Calculated properties

- HfNbN (space group #129): r²SCAN N(E) within ~0.4 eV of EF 0.471 states/eV per atom
- HfTi7Zn4N4 (space group #12), near pair: r2SCAN+SOC N(E) within ~0.4 eV of EF 0.474 states/eV per atom